Computed values

formula  space group  system  theory  remark  Seebeck coefficient α for a doping density of 1e+18/cm³ at 600 K [uV/K]  Seebeck coefficient α for a doping density of 1e+19/cm³ at 600 K [uV/K]  Seebeck coefficient α for a doping density of 1e+20/cm³ at 600 K [uV/K]  Seebeck coefficient α for a doping density of 1e+21/cm³ at 600 K [uV/K]
BYF (BaY<sub>2</sub>F<sub>8</sub>)  C2/m, monoclinic  hole-type charge carriers  r²SCAN + spin-orbit coupling  The holes are so heavy that they may hop rather than move in bands, which the calculation assumes  811  613  414  215
cubic sodium chlorate  -  hole-type charge carriers  r²SCAN + spin-orbit coupling  The holes are so heavy that they may hop rather than move in bands, which the calculation assumes  838  640  441  239